Calculated properties

rock-salt tantalum nitride by RPBE (remark: not checked against measurements; the lattice has imaginary phonons at 295 K in one or more functionals) → specific Sharvin conductance, (001) plane 1.45 ×10¹⁵ S/m², specific Sharvin conductance, (110) plane 1.61 ×10¹⁵ S/m², specific Sharvin conductance, (111) plane 1.65 ×10¹⁵ S/m², average Sharvin conductance per unit area over all plane orientations 1.59 ×10¹⁵ S/m²
Mo(111) with adsorbed Mo(OH)Cl4 by rev-vdW-DF2 (remark: this method missed its lab check; some starts fell apart, so it may be short-lived) → reaction energy to form it from solid molybdenum and gaseous HCl, H2O and H2 -7.55 eV
gas-phase electron-impact dissociative ionization MoHCl2 + e⁻ → Cl⁺ + MoHCl + 2e⁻ by CCSD(T)//ωB97X-D3(BJ) (remark: not checked against measurements) → thermochemical threshold at 0 K 16.82 eV
amorphous gallium zinc oxide with an atomic Ga:Zn ratio of 1:2, O atom (bonded to 2 Ga and 1 Zn; 3.58 Å from the defect) at interstitial H (charge -1; as H on metal; nearest metals Ga at 1.5 Å, Zn at 2.2 Å, Zn at 2.3 Å, Zn at 2.9 Å and Zn at 3.4 Å) by DFT (r2SCAN) (remark: such values missed their lab check; a learned potential made the glass; usually not the lowest form at this charge) → C_Q(¹⁷O) 5.10 MHz, quadrupole asymmetry parameter η 0.61
monoclinic HfO2 (P21/c), N on O's site, on the O site with 3 Hf neighbours at a mean 2.08 Å, net spin 1 μB at charge +6 and 0 μB at charge +5, in a metastable form at charge +5 by HISS (remark: it has rearranged away from the named sites; an unsure charge correction; such values missed their lab check) → E(q = +6, Req of q = +5) − E(q = +6, Req of q = +6) 1.82 eV, Huang–Rhys factor S for relaxation in charge state +6 from the geometry of charge state +5 56, ħω_eff, charge state q = +6, along the +6/+5 configuration coordinate 29 meV, E(q = +5, Req of q = +6) − E(q = +5, Req of q = +5) 2.00 eV, Huang–Rhys factor S for relaxation in charge state +5 from the geometry of charge state +6 51, ħω_eff, charge state q = +5, along the +6/+5 configuration coordinate 36 meV
zinc-blende gallium arsenide, N_{i}, charge 0, spin 1/2, about C2v symmetry, nucleus: As with 4 Ga at 2.43 to 2.46 Å, 3.67 Å from the atom with the most spin, mean of 4 alike by hybrid DFT (HSE06) → ⁷⁵As NQCC 14.5 MHz, η 0.81, local spin population from Voronoi analysis 0.021 electrons, local s-channel spin population (PAW-sphere projection) 0.002 electrons, PAW-sphere p spin population of the atom 0.010 electrons, Nd↑ − Nd↓ in the atom's PAW sphere 0.001 electrons
adsorbate-free monoclinic WO3(001) surface, ordered monolayer of the sulfonic acid C10H5F17O3S (R-SO3H → RSO3* + H*, R = 1H,1H,2H,2H-perfluorodecyl, H* on a surface anion), 3.69 molecules per nm², 2 per cell by BEEF-vdW on rev-vdW-DF2 geometries (remark: this kind of calculation missed its lab check; such changes were mostly too negative; protons moved, so the layer isn't quite the equation's product) → surface-dipole contribution to the work function change on coating (vacuum-level step, no band bending) 0.20 eV
β-gallium(III) oxide (#12), P_{O}, charge +2, spin 1/2, on the O site with 3 Ga at a mean 1.91 Å, about C1 symmetry, nucleus: Ga with 5 O at 1.92 to 2.09 Å and 1 P at 2.38 Å, 2.38 Å from the atom with the most spin by DD-PBE0 on HSE06 geometries (remark: this charge is never the stable one; the isotropic part lacks core polarization) → A_iso(⁶⁹Ga) 142 MHz, Ga-69 dipolar hyperfine constant A_dip (A∥ = A_iso + 2A_dip) 13.8 MHz
InGaZnO4 (amorphous, quench rate = 270 K/ps), O atom (bonded to 1 In, 1 Ga and 2 Zn; 3.94 Å from the defect) at interstitial H (charge +1; as a hydroxyl; nearest metals Zn at 2.3 Å, Zn at 2.4 Å, Ga at 2.5 Å, Ga at 2.8 Å and In at 3.2 Å) by LAK on r²SCAN geometries (remark: such values missed their lab check; a learned potential made the glass) → C_Q(¹⁷O) 3.46 MHz
substrate-free Hf0.5Zr0.5O2 film with a thickness of 8 cation layers, cut parallel to the (101) plane of the polar Pca21 crystal, polar axis c, Hf and Zr in alternate planes, with 4 H2O taken up on each face and 1 × (H⁺ taken off on the positive face and H⁺ added on the negative face) per 37 Å² cell by one-shot HSE06 on r²SCAN+rVV10 orbitals and geometries (remark: not checked against measurements; some molecules are loosely bound and turn easily; sensitive to the arrangement of H) → shift in bulk-based ionization potential from the bare-slab value (averaged over both surfaces) -1.04 eV
initially clean (100) surface of TiN after 2.8 N per nm² have each been replaced by 3 Cl, removal of one surface atom as Ti(g), 0.71 nm² cell by RPBE//r²SCAN+rVV10 (remark: not checked against measurements; a rebuilt layer, which a real surface needn't reach; an upper bound) → lowest removal energy found among the sites, with any ligands supplied by the surface 6.25 eV
cleavage of the Si–N bond of the silicon nitride cluster model Si(NH2)3-NHSiF3 by H3PO4 in aqueous solution, 3 further explicit waters, etchant at 1 mol/L, associative path by ωB97M-V/SMD//B3LYP-D4 (remark: this method missed its lab check; probably overstates the barrier, as another protonated group would leave first; ωB97M-V's Si-N barriers are far below those from measured etch rates) → effective activation Gibbs energy at 25 °C (maximum rise above the lowest preceding minimum, reactants and off-path minima included) 128.4 kJ/mol, log10 of the pseudo-first-order Eyring rate constant per bond in s⁻¹ at 25 °C and 1 mol/L etchant -9.7, base-10 logarithm of the second-order rate constant per bond in L/(mol·s) from the Eyring equation at 25 °C and infinite dilution 8.9
amorphous SiO2 with 4.1 OH/nm², reaction O-H* + Hf(NO3)4 → O-Hf(NO3)3* + HNO3 at a full inhibitor layer of (dimethylamino)trimethylsilane (bound by SiMe3(NMe2) + H* → SiC3H9* + C2H7N; 2.8 per nm²), less one molecule per cell,, 1.45 nm² cell by optB88-vdW//r²SCAN+rVV10 (remark: not checked against measurements; one patch of a glass that a learned potential made; the slab has a lower form) → apparent activation energy relative to the separated reactants -0.83 eV, ETS − EIS, with the adsorbed state as initial state (IS) 0.32 eV, TS energy on the inhibited surface relative to that on the uninhibited surface, each at its best site -0.31 eV, ΔE, separated reactants → adsorbed products -0.87 eV, ΔE_rxn (separated reactants → separated products) -0.03 eV
4-formula-unit SrTiO3 perovskite supercell with 1 La substituted for Sr and 1 Al for Ti, lowest arrangement found, (001) film at +2% biaxial strain, space group P1, pseudocubic axes a ≤ b, single domain at 0 K and fixed strain by r²SCAN+rVV10 with PBEsol's Born charges and ε∞ (remark: this method missed its lab check; functionals disagree on how polar it is; for one orientation of the dopants; the cell is polar, so this may be a frozen ferroelectric's response; r2SCAN+rVV10 missed a lab check of how strain shifts anatase's soft mode; omits the quantum motion that keeps real SrTiO3 non-polar) → out-of-plane ΔP at 1 MV/cm (softer polarity) 4.48 μC/cm2, ESD (1 MV/cm, field normal to film, softer sense) 2.24 J/cm³
alpha-quartz germania (#152), N_{O}, charge +1, spin 1, about C1 symmetry, nucleus: O with 2 Ge at 1.72 to 1.76 Å, 2.85 Å from the atom with the most spin by r²SCAN on HSE06 geometries (remark: a lower, rearranged state exists) → electric quadrupole interaction constant eQV_zz/h of O-17 -7.27 MHz, local spin population from Voronoi analysis 0.022 electrons
clean CoSi2(111) surface with Si–Co–Si trilayer termination, C atom (bonded to 3 H and C) of intact adsorbed acetic acid, coverage 0.91 per nm² by PBEsol ΔSCF on r²SCAN+rVV10 geometries (remark: its lab check passed, but had no case like this; at best metastable, as a reacted form is lower; the hole is probably overscreened in this small cell; a charge-transfer final state, so the main line may lie higher) → C 1s binding energy (referenced to the Fermi level, calibrated to one measured line) 286.10 eV
Si(001)(2×1)-H, band of the rock of SiH2 bonded to two Si (mixed with the rock of GeH2 bonded to two Si; one mode per cell) at the reacting site before the step H* + H* → H2(g) (with both atoms from the first of two neighbouring top atoms that aren't dimerised (SiH-H and GeH-H); each site atom also has an outer H), 2.4 nm² cell by rev-vdW-DF2 (remark: less sure, as it couples to atoms that were held) → harmonic frequency ω 400 cm⁻¹
amorphous In-Ga-Zn oxide (In:Ga:Zn = 5:1:6), Zn atom (bonded to 4 O; 3.28 Å from the defect) at an O vacancy holding two H (charge 0; as two H on metals; the missing O was bonded to 1 In, 1 Ga and 1 Zn; nearest metals Zn at 1.9 Å, Ga at 1.9 Å, In at 2.3 Å, Zn at 3.4 Å and Zn at 3.5 Å) by DFT (r2SCAN) (remark: such values missed their lab check; a learned potential made the glass) → ⁶⁷Zn NMR quadrupolar coupling parameter C_Q 40.7 MHz, quadrupole asymmetry parameter η 0.57
gaseous MeCHO⁺, doublet, cation of: acetaldehyde by ωB97X-D3(BJ) → zero-point energy 1.457 eV, lowest vibrational frequency in the harmonic approximation 156 cm⁻¹, highest normal-mode frequency (harmonic) 3217 cm⁻¹
m-HfO2(001)/a-SiO2 heterostructure, O atom (bonded to 1 H at 0.98 Å and 3 Hf at 2.13 to 2.55 Å; bonded to the added H; 3.1 Å into the monoclinic HfO2 from the interface) at an O vacancy with added 2 H (charge +4; 1.6 Å into the monoclinic HfO2 from the interface) in a stack by PBEsol ΔSCF on HSE06 geometries (remark: atoms' shifts narrowly missed their lab check; one small model of the interface; the passivant doesn't stay bonded at the defect) → XPS binding-energy shift of O 1s from the same atom's defect-free value 3.10 eV, initial-state contribution to the O 1s core-level shift relative to the same atom without the defect 2.54 eV, final-state (screening) contribution to the O 1s binding energy shift relative to the same atom in the defect-free structure 0.56 eV
bare Cu(111), reaction Mo(NMe2)4 → Mo(NMe2)3* + NMe2* (Mo(NMe2)4 = tetrakis(dimethylamido)molybdenum), 0.88 nm² cell by r²SCAN+rVV10 (remark: crowded by its periodic images; the saddle may be that of another motion) → dTS(Mo–N) of the bond cleaved in the reaction 3.36 Å, minimum possible magnitude of the transition state's imaginary frequency 119 cm⁻¹
Al substituting for Sc at the Σ11 (113)[1-10] symmetric tilt grain boundary in L12 Al3Sc, 0.9 solute atoms per nm² by DFT (r2SCAN) (remark: not checked against measurements) → E_seg at the most stable site vs. the same site type in bulk Al3Sc (negative if bound) -1.01 eV
clean Co(0001) single-crystal surface, ordered monolayer of the amine C4H11N (R-NH2 → RNH2*, R = butyl), 3.81 molecules per nm², 1 per cell by optB88-vdW on rev-vdW-DF2 geometries (remark: not checked against measurements; uncertain by about 0.2 μB) → coating-induced spin moment change of the ferromagnetic slab -0.3 μB per molecule
otherwise clean Si(001)-2×1 with rebonded SB steps, reaction CH3* + H* → CH4(g) (recombinative desorption) at the two atoms of the upper terrace's last dimer (Ge-CH3 and Ge-H), 4.73 nm² cell by rev-vdW-DF2//r²SCAN+rVV10 (remark: r2SCAN+rVV10 missed its lab check on barriers; a higher saddle may lie on the way; a structure isn't fully relaxed; other bonds change too; the steps were kept buckled, though a level form with spins is lower in some methods; the surface rearranged as it relaxed) → ΔE‡_rev (adsorbed products) 1.53 eV